Simulation summary

Within vdW-DF3-opt1, CdPb3SSe2Te (space group Cm, #8) is found to have an average volume per atom of 29.9 A^3/atom.

Hg3MgTe4 (space group P-43m, #215) was studied in PBEsol+D3, where its average volume per atom equals 33.6 A^3/atom.

Within r2SCAN+rVV10+SOC, CaPb4Se5 (space group I4/m) is found to have an average volume per atom of 28.3 A^3/atom.

AsLa2S (space group P4/mmm, #123) was studied in r2SCAN meta-GGA, where its average volume per atom equals 27.7 A^3/atom.

BCTa2 (space group P-6m2, #187) was studied in MACE-MPA-0 (machine-learned potential), where its average volume per atom equals 13.5 A^3/atom.

Within N12, HfO6Sn2 (space group P-31m, #162) (-1.2% uniaxial strain along [0001]) is found to have an average volume per atom of 11.8 A^3/atom.

KLu2FeS6 (space group R-3) was studied in GGA-PBEsol, where its average volume per atom equals 22.9 A^3/atom.

AlGa2InO6 (space group R-3, #148) (+0.75% biaxial strain in the (0001) plane) was studied in GGA-PBEsol, where its average volume per atom equals 10.7 A^3/atom.